When interstitial sodium at an a-type threading edge dislocation (TED) in GaN (space group P63mc) (Burgers vector 1/3⟨11-20⟩, line along [0001], glide plane (1-100), core structure: 8 ring, one defect per 10.4 Å of line) is calculated with HSE06 on r2SCAN geometries (remark: the same calculation in r2SCAN missed its lab check in Si; the clean core has a lower form, which was corrected for; the core shifts or is rebuilt, so it depends on the defects' spacing), the defect–dislocation binding energy at EF = EV + 0.65 eV, positive for attraction is 3.87 eV and the defect–dislocation binding energy at EF = EV + 2.84 eV, positive for attraction is 5.15 eV.
When interstitial Si at the core of the 90° Shockley partial dislocation with C core atoms in SiC (space group F-43m) (Burgers vector 1/6⟨112⟩, line along ⟨110⟩, glide plane (111), core structure: glide set, with the double-period reconstruction, one defect per 12.3 Å of line) is calculated with r2SCAN (remark: this method missed its lab check in Si; an electronic state is unsure), the defect–dislocation binding energy at EF = EV + 0.52 eV, positive for attraction is 4.74 eV and the defect–dislocation binding energy at EF = EV + 1.72 eV, positive for attraction is 6.43 eV.
When substitutional Fe on the Al site at the As-core 30° Shockley partial in AlAs (space group F-43m) (Burgers vector 1/6⟨112⟩, line along ⟨110⟩, glide plane (111), core structure: glide set, with its core atoms paired along the line, one defect per 16.1 Å of line) is calculated with HSE06 on r2SCAN geometries (remark: the same calculation in r2SCAN missed its lab check in Si; includes the potential of a charged line, which depends on the cell), the binding energy to the dislocation in charge state -1 (positive = attractive) is 0.58 eV.
When Mo_i at the undissociated 60° dislocation core in Si (space group Fd-3m) (Burgers vector 1/2⟨110⟩, line along ⟨110⟩, glide plane (111), core structure: glide set, with a 5/7 ring and its core atoms paired along the line, one defect per 15.4 Å of line) is calculated with dielectric-dependent r2SCAN hybrid on r2SCAN geometries (remark: the same calculation in r2SCAN missed its lab check), the binding energy to the dislocation in charge state 0 (positive = attractive) is 0.37 eV.
We ran r2SCAN on Ge_As at the As core of the Lomer edge dislocation in GaAs (space group F-43m) (Burgers vector 1/2⟨110⟩, line along ⟨110⟩, glide plane (001), core structure: 5/7 ring, one defect per 16.0 Å of line) (remark: this method missed its lab check in Si; includes the potential of a charged line, which depends on the cell; the crystal between the cell's cores is strongly sheared) and found that its defect–dislocation binding energy at EF = EV + 0.24 eV, positive for attraction is 0.74 eV and its defect–dislocation binding energy at EF = EV + 0.37 eV, positive for attraction is 0.74 eV.
We ran dielectric-dependent r2SCAN hybrid on r2SCAN geometries on substitutional Cu on the In site at the P-core 30° Shockley partial in InP (space group F-43m) (Burgers vector 1/6⟨112⟩, line along ⟨110⟩, glide plane (111), core structure: glide set, with its core atoms paired along the line, one defect per 16.7 Å of line) (remark: the same calculation in r2SCAN missed its lab check in Si; includes the potential of a charged line, which depends on the cell) and found that its defect–dislocation interaction energy at EF = Eg/2 above the VBM, attraction counted as positive, charge -1 at the core and -2 in bulk is 0.62 eV.
When interstitial H at the core of the pure-edge Lomer dislocation with Ga core atoms in GaP (space group F-43m) (Burgers vector 1/2⟨110⟩, line along ⟨110⟩, glide plane (001), core structure: 5/7 ring, one defect per 15.4 Å of line) is calculated with r2SCAN (remark: this method missed its lab check in Si; includes the potential of a charged line, which depends on the cell; the crystal between the cell's cores is strongly sheared), the binding energy to the dislocation in charge state +1 (positive = attractive) is 1.68 eV.
When S_Sb substitutional defect at a 30° Shockley partial with Sb core in AlSb (space group F-43m) (Burgers vector 1/6⟨112⟩, line along ⟨110⟩, glide plane (111), core structure: glide set, with its core atoms paired along the line, one defect per 17.5 Å of line) is calculated with r2SCAN (remark: this method missed its lab check in Si; includes the potential of a charged line, which depends on the cell), the defect–dislocation interaction energy at EF = Eg/2 above the VBM, attraction counted as positive, charge -1 at the core and +1 in bulk is 1.66 eV, the binding energy to the dislocation in charge state +1 (positive = attractive) is 0.27 eV and the binding energy to the dislocation in charge state -1 (positive = attractive) is 2.60 eV.